formula  symmetry  case  method  remark  result
Ni3AuSn2  P6/mmm  on the lattice of Ni3InSn2  PBEsol+DMFT  -  maximum dynamically screened moment of a d shell in the paramagnetic state 0.109 Bohr magnetons; max. d-shell μ_inst 0.977 Bohr magnetons; mass enhancement factor 1.440
Zn₃TeS₂  I2₁2₁2₁, orthorhombic  +3% biaxial strain parallel to (001)  MACE-MPA-0 (machine-learned potential)  -  E(ε) − E(0) 9.272 meV atom⁻¹; average in-plane stress (σxx + σyy)/2 (tensile > 0) 2.312 GPa
Ta5Co  P2/m  -  r2SCAN  -  cell volume per atom 16.8 Å³ per atom
thortveitite-type indium pyrosilicate  -  -  HSE06  -  calculated E_gap 4.72 eV
Ag₂Ga₂GeO₆  C2/m, monoclinic  at a pressure of 9 GPa  HSE06  -  frequency of the lowest Γ-point optical mode (negative values denote imaginary frequencies) 39.55 cm^-1
In₂CoNiSb₂  R3m, rhombohedral  -0.5% biaxial strain parallel to (101̄0)  r2SCAN+rVV10  -  density of states N(E) averaged over approximately EF ± 0.2 eV 0.286 states/eV per atom; E(ε) − E(0) 0.498 meV atom⁻¹; average in-plane stress (σxx + σyy)/2 (tensile > 0) -0.836 GPa
SrSc2S2Se2  Cccm  -  PET-OMAD-S (machine-learned potential)  -  Γ-point frequency of the computational cell's topmost phonon branch 374.2 cm^-1
L12 Ni₃Ge  -  uniaxial strain ∥ [111]: +0.8%  PBEsol  -  cell volume per atom 11.0 Å³ per atom
CaF2-type platinum dialuminide  -  sheared by +3.38% between the [001] and [110] axes  r2SCAN  without LO-TO splitting  ω_max(Γ) 299 cm^-1
Cu2VTeS3  Cm  -0.75% biaxial strain in the (001) plane  LDA  -  density of states N(E) averaged over approximately EF ± 0.2 eV 0.561 states/eV per atom
Cu₂Ag₂In  Cm, monoclinic  -  r2SCAN  -  density of states N(E) averaged over approximately EF ± 0.4 eV 0.268 states/eV per atom; Γ-point frequency of the computational cell's topmost phonon branch 180.7 cm^-1; mixing enthalpy with respect to I4/m Ag₄In and I4/m Cu₄In 65.92 meV atom⁻¹
Zr₃Ge₃N₈  R3̄m, rhombohedral  -  PET-MAD-S 1.6 (machine-learned potential)  -  C44 73.69 GPa; Hill-averaged Poisson ratio 0.333; longitudinal wave speed cL in a polycrystal 7.233 km s⁻¹; transverse sound velocity vt of the polycrystalline aggregate 3.622 km s⁻¹; Debye temperature from elastic wave velocities 531.3 K
Hf₂MoPt  Fm3̄m, cubic  -  HSEsol  -  density of states N(E) averaged over approximately EF ± 0.2 eV 0.264 states/eV per atom; average vF 4.190 10⁵ m/s
LaRhGa  Amm2, orthorhombic  -  r2SCAN+SOC  -  ΔHf -0.82 eV/atom
La2TaNb3Ir4  C222  -  PBEsol  -  density of states N(E) averaged over approximately EF ± 0.2 eV 0.649 states/eV per atom
Hf₂N₂S  Immm, orthorhombic  -  PET-MAD-S 1.6 (machine-learned potential)  -  κl,avg (300 K) 16.33 W/m-K; mean phonon thermal conductivity κph at 300 K, excluding phonon-isotope scattering 16.50 W/m-K
Al₂BAs₃  Imm2, orthorhombic  +0.5% biaxial strain parallel to (100)  r2SCAN  -  E(ε) − E(0) 0.674 meV atom⁻¹; average in-plane stress (σxx + σyy)/2 (tensile > 0) 1.088 GPa
Sr₂Ca₄TeSe₂S₃  C2, monoclinic  -  r2SCAN  -  average ε∞ 4.878; long-wavelength index of refraction (isotropic average) 2.209
Ag4SSe  P4mm  -  MACE-MPA-0 (machine-learned potential)  -  compression modulus 20 GPa
Ga₄Sb₃P  P4̄3m, cubic  uniaxial strain ∥ [111]: -1.5%  CHGNet 0.3.0 (machine-learned potential)  -  cell volume per atom 26.9 Å³ per atom
Ti₂ZnN MAX phase  -  -  r2SCAN  -  calculated E_gap 0.00 eV
K2NiF4-type dibarium stannate  -  uniaxial strain ∥ [100]: +3%  evGW0@r2SCAN  -  calculated E_gap 4.68 eV
MgCdZn₄Se₂Te₄  C222, orthorhombic  -  PBEsol  -  compression modulus 49 GPa
ScIrRhGa  F4̄3m, cubic  -  HSE06  -  frequency of the lowest Γ-point optical mode (negative values denote imaginary frequencies) 168.1 cm^-1